DFT results

formula	space group	system	method	remark	result
low quartz (O2Si)	-	defect pair of a boron atom occupying a silicon lattice site and a copper interstitial defect, charge -1, spin 1/2, about C2 symmetry, nucleus: O with 2 Si at 1.61 to 1.62 Å, 4.61 Å from the atom with the most spin, mean of 2 alike	PBEsol on HSE06 geometries	this charge is never the stable one	¹⁷O isotropic hyperfine coupling constant -5.70 MHz; uniaxial hyperfine constant b of the oxygen-17 nucleus (A∥ = a + 2b) -1.32 MHz; C_Q(¹⁷O) -4.59 MHz; N↑ − N↓ in the atom's Voronoi cell 0.008 electrons
gaseous N2	-	-	PBE0-D3(BJ)	-	dipole moment μ 0.00 D; HOMO energy -12.20 eV; computed H-L gap 11.69 eV; zero-point energy 14.8 kJ mol⁻¹; entropy S°(T) at T = 298 K 191 J/(mol K)
tetragonal Mo5Si3	I4/mcm	carbon displaced off-center from the molybdenum lattice site, Mo 4b site	RPBE + defect scattering theory	not checked against measurements	direction-averaged residual resistivity per atomic percent in the dilute limit 42.9 μΩ cm per at.%
amorphous InGaZnO4 of low density (4.75 g/cm³)	-	O atom (bonded to 3 In and 1 Zn at 1.99 to 2.19 Å), defect-free, quenched sample 6	r2SCAN with semicore states	such values missed their lab check; a learned potential made the glass	¹⁷O NMR quadrupolar coupling parameter C_Q 2.72 MHz
amorphous ternary oxide containing gallium and zinc in a mole ratio of 1 to 1	-	O atom (bonded to 1 Ga and 2 Zn; 3.43 Å from the defect) at an O vacancy (charge +2; the missing O was bonded to 2 Ga and 2 Zn; nearest metals Ga at 1.8 Å, Ga at 2.4 Å, Zn at 2.5 Å, Zn at 2.8 Å and Zn at 2.8 Å)	LAK on r2SCAN geometries	such values missed their lab check; a learned potential made the glass; includes a lasting rearrangement of the glass	¹⁷O NMR quadrupolar coupling parameter C_Q -4.28 MHz
ion-pair production in the gas phase (e + AsH(CF3) → AsH⁺ + CF3⁻ + e)	-	-	ωB97M-V//ωB97X-D3(BJ)	not checked against measurements	0 K thermochemical threshold energy 10.17 eV
cleavage of the RuH(PF3)3–H bond in gas-phase RuH2(PF3)3	-	-	ωB97M-V//ωB97X-D3(BJ)	not checked against measurements	BDE(0 K) 3.12 eV
single Ir adatom on freestanding graphene with one C vacancy, lattice expanded 6% in both in-plane directions	-	at the saddle point for penetration through the sheet	r2SCAN+rVV10	-	perpendicular distance from the mid-plane of the sheet 0.00 angstrom; Bader charge on the Ir atom 0.45 e; shortest Ir–C interatomic distance 1.84 angstrom; sheet distortion energy (E_dist) 0.36 eV